Calculated properties

| Compound | Space group | System | Method | Calculated E_g [eV] |
|---|---|---|---|---|
| Bi1 Br6 K1 Na2 | R3 | +0.8% equibiaxial strain in (0001) | WC | 3.55 |
| Al1 Mg2 Y3 | P-3m1 | - | HSE06 hybrid DFT | 0.00 |
| S1 Se1 Te2 Zr2 | P3m1 | -3% biaxial strain in (0001), no Poisson relaxation | HSE06 hybrid DFT | 0.00 |
| K2NiF4-type barium orthostannate | - | - | GW (G0W0 from PBEsol) | 4.33 |